We ran DFT-r2SCAN on the tetragonal (P42/nmc) phase of ZrO₂ doped with Sr on 3.12% of cation sites, with 1.56% of the O sites vacant for charge compensation (film constrained in plane to the (111) net of the polar phase, biaxially strained by -1%, own lowest-energy orientation, alloy modeled by one Zr₃₁SrO₆₃ SQS) (remark: not checked against measurements) and found that its shortest pseudocubic lattice parameter is 5.114 Å, its middle pseudocubic lattice parameter is 5.114 Å and its longest pseudocubic lattice constant is 5.243 Å.
When the gas-phase electron-impact dissociative ionization Te(SH)₂ + e⁻ → SH⁺ + Te(SH) + 2e⁻ is calculated with r2SCAN-D4//ωB97X-D3(BJ) (remark: not checked against measurements), the thermodynamic threshold (T = 0 K) is 12.51 eV.
When the reaction O-Hf(NEtMe)3* + MeNH2 → O-Hf(NHMe)(NEtMe)2* + HNEtMe (co-reactant's ligand exchange; following O-H* + Hf(NEtMe)4 → O-Hf(NEtMe)3* + HNEtMe; the grafted Hf is bonded to one O and one OH of the surface) on hydroxylated α-cristobalite SiO₂(101) with 4.9 single silanols per nm² (in-plane supercell area 1.63 nm²) is calculated with RPBE//r2SCAN+rVV10 (remark: not checked against measurements; includes a rearrangement after desorption; other bonds change too), the desorption energy of the volatile product is -1.23 eV.
We ran transition-state theory on r2SCAN+rVV10 on the reaction [C2H5O]* + Ru(PhEt)(Et-chd) → [C2H5O]Ru(PhEt)* + Et-chd (Ru(PhEt)(Et-chd) = (1-ethyl-1,4-cyclohexadiene)(ethylbenzene)ruthenium) at a full inhibitor layer of ethanol (bound by EtOH → C2H5O* + ½ H2; 6.7 per nm²) on bare TiN(100) surface (in-plane cell area 1.78 nm², pressure of the gas 10 Pa) (remark: not checked against measurements; from a constrained structure, not a true saddle; its electronic state is in doubt; with estimated vibrations) and found that its Ea(from adsorbed state, 250 °C) in the Arrhenius rate law is 5.85 eV, its log10 of the attempt frequency for reaction from the adsorbed state in s⁻¹ at 250 °C is 13.9 and its log10(k/s⁻¹) from the adsorbed state at 250 °C is -42.4.